Calculated properties

L10 IrV (No. 123), (101) face, film 13.1 angstroms in thickness; r2SCAN+D3(BJ)-ATM (remark: doubtful: it includes the strain energy of another functional's geometry); surface energy 2.65 J/m²
intermetallic TaCo (No. 63), (110) face, film 12.7 angstroms in thickness; vdW-DF2 (remark: doubtful: it includes the strain energy of another functional's geometry); surface energy 2.06 J/m²
LaNi2SnP (lanthanum nickel tin phosphide) (No. 129), (100) face, film 8.5 angstroms in thickness; GGA-PBEsol; surface energy 1.20 J/m²
Y3PtAl3Si2 (yttrium platinum aluminum silicide) (No. 189), (10-10) face, film 11.8 angstroms in thickness; MS-B86bl (remark: doubtful: it includes the strain energy of another functional's geometry); surface energy 1.10 J/m²
YWN3 (yttrium tungsten nitride) (No. 63), (001) face, film 9.0 angstroms in thickness; PET-OMAD-S (machine-learned potential); surface energy 1.21 J/m²
Ni2As (nickel arsenide) (No. 225), (111) face, film 6.2 angstroms in thickness; r2SCAN+rVV10; surface energy 0.80 J/m²
CaIrSn (P4/nmm), (100) surface, 4.4 Å film; GGA-PBEsol; surface energy 1.02 J/m²
Ca2Ge3O8 (No. 12), (110) face, film 10.3 angstroms in thickness; LDA (remark: doubtful: it includes the strain energy of another functional's geometry); surface energy 1.33 J/m²